DFT results

When MnRu3Al4 in I4/mmm is calculated with r²SCAN with spin–orbit coupling, the orbital moment μ_L of Mn for spins parallel to the a axis is 0.031 Bohr magnetons and the m_orb(Mn) for M ∥ [0 1 0] is 0.029 Bohr magnetons.
We ran r²SCAN with spin–orbit coupling on CuFeV2O7 in C2 and found that its m_orb(Fe) for M ∥ b is 0.026 Bohr magnetons, its m_orb(Cu) for M ∥ [1 0 0.65] is 0.012 Bohr magnetons and its m_orb(Fe) for M ∥ [1 0 0.65] is 0.026 Bohr magnetons.